DFT results

RuNiGaAl (P4mm) | LDA | density of states within about 0.2 eV of the Fermi level: 0.343 states/eV per atom | mean Fermi velocity: 5.399 10⁵ m/s